First-principles data

When InBPAs (space group R3m, #160) is calculated with PBEsol, the min. optical phonon freq. at Γ (imag. as negative) is 69.06 1/cm.
When Pb4SnTe5 (space group I4/mmm, #139) is calculated with PBE, the min. optical phonon freq. at Γ (imag. as negative) is -39.79 1/cm.
When BiIn2GaO6 (space group R3) is calculated with PBE, the min. optical phonon freq. at Γ (imag. as negative) is 102.6 1/cm.
We ran PET-MAD-S 1.6 (machine-learned potential) on In2S2Te (space group I4/mmm, #139) and found that its min. optical phonon freq. at Γ (imag. as negative) is 44.45 1/cm.
We ran MACE-MPA-0 (machine-learned potential) on PdNiGeSi (space group Pm) and found that its min. optical phonon freq. at Γ (imag. as negative) is 98.26 1/cm.
We ran SevenNet-l3i5 (machine-learned potential) on ScTaO4 (space group Cmmm, #65) and found that its min. optical phonon freq. at Γ (imag. as negative) is 13.68 1/cm.
We ran MACE-MPA-0 (machine-learned potential) on Co4NiSi10 (space group C2/m, #12) and found that its min. optical phonon freq. at Γ (imag. as negative) is 119.0 1/cm.
We ran PBEsol on rutile-type RuO2 (+1% [001] uniaxial strain) and found that its min. optical phonon freq. at Γ (imag. as negative) is 184.4 1/cm.
When wurtzite CdSe (-1.5% [0001] uniaxial strain) is calculated with PBE+D3, the min. optical phonon freq. at Γ (imag. as negative) is 27.09 1/cm.
We ran PBEsol on GaAlAsSb (space group R3m) (+0.8% biaxial strain in the (0001) plane) and found that its min. optical phonon freq. at Γ (imag. as negative) is 48.59 1/cm.
We ran PET-OMAD-S (machine-learned potential) on TiNb7N8 (space group Cmmm, #65) and found that its min. optical phonon freq. at Γ (imag. as negative) is -172.3 1/cm.
We ran r2SCAN on a sheet of MgY2H8 and found that its min. optical phonon freq. at Γ (imag. as negative) is -316.7 1/cm.
We ran r2SCAN on NiSe (space group P4_2/mmc, #131) (+3% [001] uniaxial strain) and found that its min. optical phonon freq. at Γ (imag. as negative) is 131.0 1/cm.
We ran PBEsol+D3(BJ) on beta-GaS and found that its min. optical phonon freq. at Γ (imag. as negative) is 28.43 1/cm.
We ran PBE on Li2AuSn (space group F-43m) and found that its min. optical phonon freq. at Γ (imag. as negative) is 109.7 1/cm.
When Ca4P2O (space group I4/mmm) (+2.25% biaxial strain in the (110) plane) is calculated with LDA, the min. optical phonon freq. at Γ (imag. as negative) is 87.79 1/cm.